Sc2TiZnN (#123) was studied in PBEsol, where its average volume per atom equals 15 Å3/atom.
Ba2GaSi3 (#25) was studied in PBEsol, where its formation enthalpy equals -0.5 eV per atom.
Rh2AgIn (#123) (fixed Rh2ZnIn cell) was studied in HSE03, where its lowest optical phonon frequency at Γ (imaginary shown as negative) equals 160.9 cm^-1.
Within PBEsol, Bi2O2Se (#139) (uniaxial strain ∥ [001]: +1.5%) is found to have an average Poisson strain of -0.282 %.
Within r²SCAN, LaNi4Zn (#65) is found to have a lowest optical phonon frequency at Γ (imaginary shown as negative) of 88.26 cm^-1.
LaZnAl (#44) was studied in HSE12s, where its average volume per atom equals 24 Å3/atom.
Sr2PdPtH8 (#12) was studied in r2SCAN+D3(BJ), where its average volume per atom equals 12 Å3/atom.
Bi2STeSe (#10) was studied in optB86b-vdW (remark: doubtful: it includes the strain energy of another functional's geometry), where its formation enthalpy equals -0.4 eV per atom.
MoTa2VC2 (#6) was studied in rev-vdW-DF2 (remark: doubtful: it includes the strain energy of another functional's geometry), where its formation enthalpy equals -0.5 eV per atom.
YInSSe (R3m) was studied in AK13, where its hole conductivity effective mass (directional harmonic mean) equals 0.351 m_0.
Within HSE06, TiGaSi (Cmcm) (-1.2% biaxial strain in the (001) plane) is found to have an average volume per atom of 15 Å3/atom.
ordered Sn0.8Si0.2S0.8Se1.2 (#156) was studied in rVV10, where its formation enthalpy equals -0.3 eV per atom.
YScV2O8 (I-4m2) was studied in PBEsol, where its total (electronic + ionic) dielectric constant equals 16.
delafossite CuInO2 (#166) (uniaxial strain ∥ [0001]: +0.5%) was studied in PBEsol, where its calculated E_g (direct) equals 0.754 eV.
VSnS2Te2 (P3m1) was studied in HSE06+D3(BJ), where its calculated band gap equals 0.0 eV.
Within PET-OMat-S+D3(BJ) (machine-learned potential), HfTi2SiC4 (P3m1) is found to have a bulk modulus K of 162 GPa.